Simulation summary

1. ScNiLiAl (F-43m): MACE-MPA-0 (machine-learned potential) lowest ω<sub>opt</sub>(Γ) (< 0 if imaginary) 169.8 cm⁻¹
2. Cd<sub>5</sub>HgSe<sub>4</sub>Te<sub>2</sub> (P3m1): Stillinger-Weber (force field) lowest ω<sub>opt</sub>(Γ) (< 0 if imaginary) 27.91 cm⁻¹
3. CsRbPdSi<sub>2</sub> (P3m1): DFT (LDA) lowest ω<sub>opt</sub>(Γ) (< 0 if imaginary) 19.27 cm⁻¹
4. C14H16N2O6 (P-1), at 2 GPa: r2SCAN+D3(BJ) lowest ω<sub>opt</sub>(Γ) (< 0 if imaginary) 64.58 cm⁻¹